Y3CrAl3Si2 (space group No. 189) / r2SCAN / magnetization M: 0.00 μB/atom
Tl2TcCl2F4 (space group No. 12) / r2SCAN / magnetization M: 0.00 μB/atom
NiAlW2O8 (space group No. 1) / r²SCAN+U / magnetization M: 0.00 μB/atom
CrPaTe4 (space group No. 12) / r²SCAN+rVV10 / magnetization M: 0.00 μB/atom
TaV(PO4)3 (space group No. 161) / r²SCAN+U / magnetization M: 0.06 μB/atom
ZrNi4 (space group No. 74) / r2SCAN / magnetization M: 0.02 μB/atom
Ni3(AsO4)2 (space group P-1) / r²SCAN+U / magnetization M: 0.00 μB/atom
AlNb4Te8 (space group No. 160) / r²SCAN+rVV10 / magnetization M: 0.08 μB/atom
NaCa2PaSe4 (space group No. 10) / r²SCAN+rVV10 / magnetization M: 0.00 μB/atom
Cs3EuF6 (space group R-3m) / r2SCAN / magnetization M: 0.60 μB/atom
Ba2MnTiO6 (space group R-3m) / r²SCAN+U / magnetization M: 0.00 μB/atom
Cu3B2P2O9(HPO4)(OH)2 (space group No. 9) / r²SCAN+U / magnetization M: 0.04 μB/atom
Fe5Ni6Rh (space group No. 65) / r2SCAN / magnetization M: 1.65 μB/atom
Ta4Nb3Mn (space group P4/mmm) / r2SCAN / magnetization M: 0.00 μB/atom
BaRh2SnSb (space group P4/nmm) / r2SCAN / magnetization M: 0.00 μB/atom
Cs2AlU3O12 (space group No. 166) / r2SCAN / magnetization M: 0.00 μB/atom
MnAsO4 (space group Pnma) / r²SCAN+U / magnetization M: 0.00 μB/atom
Mn3Sb5O9I3 (space group P-1) / r²SCAN+U+rVV10 / magnetization M: 0.00 μB/atom
Ra2CuAmO6 (space group No. 139) / r²SCAN+U / magnetization M: 0.00 μB/atom
CsTi(SO4)2 (space group No. 2) / r²SCAN+U / magnetization M: 0.08 μB/atom
TaV2Pt8 (space group C2/m) / r2SCAN / magnetization M: 0.00 μB/atom
Na4ScNp3S8 (space group No. 166) / r2SCAN / magnetization M: 0.75 μB/atom
Ca5GaGe2 (space group I4/mcm) / r2SCAN / magnetization M: 0.00 μB/atom
Nb2FeCoIr2Zn2 (space group No. 115) / r2SCAN / magnetization M: 0.00 μB/atom